{"compound": "encounter complex in the gas-phase protolytic reaction of Zr(NH2)2Cl2 with NH3 yielding Zr(NH2)3Cl and HCl", "system": "multiplicity = 1", "method": "PW6B95-D3(BJ)//ωB97X-D3(BJ)", "remark": "not checked against measurements", "enthalpy relative to the separated reactants at 298 K [kJ/mol]": -72.3}
{"compound": "reaction intermediate along the gas-phase insertion pathway from HfI4 and GeH2 to Hf(GeH2I)I3", "system": "multiplicity 1, old and new bonds coexisting, off-pathway", "method": "r²SCAN-D4//ωB97X-D3(BJ)", "remark": "not checked against measurements", "enthalpy relative to the separated reactants at 298 K [kJ/mol]": -140.9}